Calculated properties

Crystal, Symmetry, Case, Functional, Remark, Result
Mo, Im-3m, "Al-Cl pair (Al on Mo's site and Cl on Mo's site), supercell of 108 sites, pair 3.07 Å apart on sites 2.73 Å apart, no host atom adjacent to both", r2SCAN meta-GGA, this method missed its lab check on indium's pairs in Cu and Ag; may not be converged with the k-mesh, binding energy (positive for attraction) -0.059 eV
Ru, P63/mmc, "Mo-C pair (Mo on Ru's site and interstitial C), 96-site supercell", r2SCAN meta-GGA, not checked against measurements, "binding energy (most stable structure identified, positive for attraction and negative for repulsion) 0.206 eV"
Cu, Fm-3m, "Mn-Si pair (Mn on Cu's site and Si on Cu's site), 108-site supercell, 4.40 Å apart, on lattice sites 4.37 Å apart, sharing 2 host neighbours", RPBE on rescaled r²SCAN geometries, the same calculation in r2SCAN missed its lab check on indium's pairs in Cu and Ag, binding energy (positive for attraction) 0.013 eV
NiSi, Pnma, "As-H pair (As on Si's site and interstitial H), MnP structure type, 96-site supercell model, r = 2.15 Å, 2 common host neighbors, H next to 3 Ni and 1 Si", RPBE on rescaled r²SCAN geometries, not checked against measurements, binding energy (positive for attraction) -0.101 eV